DFT results

When the band of the Si-O stretch of OH bonded to Ga and Si (one mode per cell) at the reacting site before the step Ga-O-H* + HfCl4 → Ga-O-HfCl3* + HCl (earlier: GaMe3 binds at O-H and loses Me as CH4, then H2O replaces the grafted group's Me with OH, releasing CH4 (twice)) on α-cristobalite SiO₂(101) surface with 4.9 single silanol groups per nm² (slab model with a cell area of 1.6 nm²) is calculated with rev-vdW-DF2, the ⟨d⟩ of the stretching bonds is 1.697 Å.